Calculations on Na₆AsPO₈ in P23, #195 (at 7.5 GPa) with DFT (r2SCAN) (remark: doubtful) yield a hole mass (harmonic mean over directions) of 4.091 m_e.

Calculations on BaSrTi2O6 in P4/mmm (+1.5% uniaxial strain along [001], other dimensions held) with DFT (PBE) (remark: doubtful) yield a hole mass (harmonic mean over directions) of 1.181 m_e.

With DFT (PBE), we obtain for Al₃GaO₆ in Cm, #8 (-1% biaxial strain in the (100) plane) a hole mass (harmonic mean over directions) of 3.785 m_e, an energy relative to the unstrained cell of 1.841 meV/atom and a mean in-plane stress, positive in tension of -2.937 GPa.

With DFT (PBEsol), we obtain for SnNiTh in F-43m, #216 (remark: doubtful: the gap is so narrow that the bands may be inverted) a hole mass (harmonic mean over directions) of 0.321 m_e.

Calculations on InSc₅N₆ in Cmmm, #65 (-1% biaxial strain in the (100) plane) with DFT (r2SCAN) (remark: doubtful) yield a hole mass (harmonic mean over directions) of 0.388 m_e.

Calculations on Mg₂GeSnO₆ in Cc, #9 with MS2 yield a hole mass (harmonic mean over directions) of 4.572 m_e.

Calculations on Zr₂LaKO₆ in Pmm2, #25 with DFT (r2SCAN) (remark: doubtful) yield a hole mass (harmonic mean over directions) of 2.087 m_e.

Calculations on spinel lithium zinc niobate (+1.6% uniaxial strain along [001]) with DFT (PBEsol) yield a hole mass (harmonic mean over directions) of 2.551 m_e, an energy relative to the unstrained cell of 0.671 meV/atom and a uniaxial stress, positive in tension of 1.451 GPa.

With optB88-vdW, we obtain for Sn₃GeSe₄ in Pm, #6 (+1% biaxial strain in the (001) plane, other dimensions held) a hole mass (harmonic mean over directions) of 0.433 m_e, an energy relative to the unstrained cell of 1.433 meV/atom and a mean in-plane stress, positive in tension of 0.792 GPa.

With DFT (PBE), we obtain for Mg2CdZnO4 in Pm (+0.8% biaxial strain in the (001) plane) a hole mass (harmonic mean over directions) of 0.836 m_e, an energy relative to the unstrained cell of 0.705 meV/atom and a mean in-plane stress, positive in tension of 1.198 GPa.

Calculations on sulvanite-type copper tantalum telluride with DFT-LDA yield a hole mass (harmonic mean over directions) of 0.361 m_e.

Calculations on GeSi₄C₅ in I-4, #82 with PBE+D3(BJ) yield a hole mass (harmonic mean over directions) of 0.470 m_e.

Calculations on Al₂GaB₂As₅ in Imm2, #44 (-1% uniaxial strain along [100]) with mBJ yield a hole mass (harmonic mean over directions) of 0.297 m_e.

Calculations on a sheet of bismuth sulfide (-2% biaxial strain in its plane) with DFT (PBEsol) yield a hole mass (harmonic mean over directions) of 0.460 m_e, an energy relative to the unstrained cell of 4.533 meV/atom and a mean in-plane stress, positive in tension of -1.091 N/m.

With DFT (PBE), we obtain for HfSnSi2O8 in I-4m2 a hole mass (harmonic mean over directions) of 2.350 m_e, a shear modulus (Hill average) of 94.19 GPa, a Young's modulus (Hill average) of 243.9 GPa, an elastic constant C11 of 362.4 GPa and an elastic constant C12 of 52.81 GPa.

With rev-vdW-DF2, we obtain for TeBr2 in P42/mnm a hole mass (harmonic mean over directions) of 0.577 m_e.

With DFT (PBE), we obtain for SnHgCaSe₃ in P-6, #174 (on the lattice of CaHgGeSe3) (remark: doubtful: the gap is so narrow that the bands may be inverted) a hole mass (harmonic mean over directions) of 0.703 m_e.

With DFT (PBEsol), we obtain for Zn₅S₃Se₂ in R3m, #160 a hole mass (harmonic mean over directions) of 0.336 m_e.

With WC, we obtain for SnGe₅N₈ in F-43m, #216 a hole mass (harmonic mean over directions) of 0.955 m_e.

Calculations on Au₃CsO₂ in P-3m1, #164 with DFT (PBE) yield a hole mass (harmonic mean over directions) of 0.646 m_e.

With DFT (PBEsol), we obtain for MgCdZn8Se10 in P3m1 a hole mass (harmonic mean over directions) of 0.417 m_e.

Calculations on PZT 50/50 in Imm2, #44 with DFT (PBE) yield a hole mass (harmonic mean over directions) of 0.548 m_e.

With vdW-DF-cx, we obtain for Ni₃Rb₂S₄ in Fmmm, #69 (-2.25% uniaxial strain along [010]) (remark: doubtful) a hole mass (harmonic mean over directions) of 2.083 m_e.

With WC, we obtain for ZnCaAsI in Pmm2, #25 (remark: doubtful) a hole mass (harmonic mean over directions) of 1.717 m_e.

With DFT (r2SCAN), we obtain for Ga₇Te₁₀ in R32, #155 (at 2 GPa) a hole mass (harmonic mean over directions) of 1.581 m_e.

With DFT-LDA, we obtain for cesium tetraiodomercurate in P2₁, #4 (remark: doubtful) a hole mass (harmonic mean over directions) of 0.497 m_e.

With optB88-vdW, we obtain for GeSi₃O₈ in Immm, #71 a hole mass (harmonic mean over directions) of 1.328 m_e.

With GLLB-SC, we obtain for Al₃Sc₂BN₆ in Cm, #8 a hole mass (harmonic mean over directions) of 1.835 m_e.

Calculations on Ge₃Si₃N₈ in C2, #5 with DFT (PBE) (remark: doubtful) yield a hole mass (harmonic mean over directions) of 1.424 m_e.

With DFT-LDA, we obtain for Mo₂S₃Se in P3m1, #156 (+2.4% uniaxial strain along [1-100]) a hole mass (harmonic mean over directions) of 0.688 m_e, an energy relative to the unstrained cell of 6.621 meV/atom and a uniaxial stress, positive in tension of 4.951 GPa.

Calculations on ZnCdS₂ in P3m1, #156 (+3% biaxial strain in the (10-10) plane, other dimensions held) with DFT (PBEsol) yield a hole mass (harmonic mean over directions) of 0.400 m_e and a mean in-plane stress, positive in tension of 4.181 GPa.

With DFT (PBEsol), we obtain for copper(I) selenide in Pn-3m, #224 (remark: doubtful) a hole mass (harmonic mean over directions) of 0.691 m_e. In experiments on Cu2Se (phase not stated), the hole mass is 0.5 m_e (300 K, approximate).